DFT results

Compound, Method, Remark, Result
ZnGeN2(100) (Pna2_1)/MgSiN2(100) (Pna2_1), r2SCAN+rVV10, -, work of separation 4.42 J/m²; shortest distance across 1.76 Å; interface dipole 0.873 eV
Fm-3m Pt(110) on Cmce BaSiN2(010), r2SCAN+rVV10 with HSE06 band edges, this method failed a lab check: a barrier's change between two metals on one substrate, electron barrier 3.70 eV; hole barrier 0.433 eV
KF(100) (Fm-3m)/MnS(100) (Fm-3m) heterojunction, r2SCAN+rVV10 with HSE06 band edges, -, valence offset (film less substrate) -5.39 eV; conduction offset (film less substrate) 0.188 eV
In0.625Ga0.375As/AlSb on GaSb(001), HSE06 with spin–orbit coupling, -, electron barrier from the first layer into the second 1.36 eV; hole barrier from the first layer into the second -0.0702 eV; calculated first layer's gap 0.168 eV; calculated second layer's gap 1.46 eV